| Crystal | Symmetry | Functional | Result |
|---|---|---|---|
| Ag2LiSbS4 | I-42m | WC | arithmetic mean of the Voigt and Reuss shear moduli 9.71 GPa; Young's modulus (Voigt–Reuss–Hill average) 27.17 GPa; single-crystal elastic constant C11 47.49 GPa; single-crystal elastic constant C12 39.14 GPa; single-crystal elastic constant C13 44.72 GPa |
| ZrSeTe | P1 | r2SCAN+D3(BJ) | atomic volume 28 Å3/atom |